{"formula": "(10-11) KLaFe(CN)6 surface", "sg": "#163", "case": "terminated by half a plane of FeN2 over K, from the bulk band edges", "xc": "r²SCAN", "ionization energy [eV]": 5.86}
{"formula": "(100) YSe2 surface", "sg": "#14", "case": "terminated by half a plane of Se over Y, from the bulk band edges", "xc": "HSE06", "ionization energy [eV]": 5.99}
{"formula": "TbRhO3", "sg": "Pnma", "case": "(010) surface, ending in half a plane of Rh over O, from the bulk band edges", "xc": "HSE06", "remark": "4f levels left out", "ionization energy [eV]": 6.90}
{"formula": "(001) SrMgB2O5 surface", "sg": "#14", "case": "terminated by O over Sr, from the bulk band edges", "xc": "r²SCAN", "ionization energy [eV]": 6.18}
{"formula": "(010) TaON surface", "sg": "#12", "case": "terminated by TaON over TaON, from the bulk band edges", "xc": "HSE06", "ionization energy [eV]": 7.21}
{"formula": "K2TeOF4", "sg": "Cmcm", "case": "(010) surface, ending in K over TeF4, from the bulk band edges", "xc": "HSE06", "ionization energy [eV]": 6.54}
{"formula": "(10-10) MgZn4S5 surface", "sg": "#156", "case": "terminated by Mg2Zn3S5 over Zn5S5, from the bulk band edges", "xc": "HSE06", "ionization energy [eV]": 6.52}
{"formula": "WMo2O6", "sg": "P42/mnm", "case": "(110) surface, ending in O over 2 O, from the bulk band edges", "xc": "r2SCAN+U", "ionization energy [eV]": 6.26}